DFT results

PBE predicts that Pb$_5$GeS$_4$Se$_2$ (C2/m, monoclinic) has a mean distance from the Ge site to its 6 nearest neighbours of 2.863 Å.

PBE gives ordered Ge$_{0.25}$Si$_{0.75}$O$_2$ (C2/m, monoclinic) a mean distance from the Ge site to its 6 nearest neighbours of 1.891 Å.

r2SCAN predicts that HfGeSi$_2$O$_8$ (P2, monoclinic) has a mean distance from the Ge site to its 6 nearest neighbours of 1.906 Å.

r2SCAN+D3(BJ) gives ordered GeS$_{0.25}$Se$_{1.75}$ (Pm, monoclinic) a mean distance from the Ge site to its 6 nearest neighbours of 2.535 Å.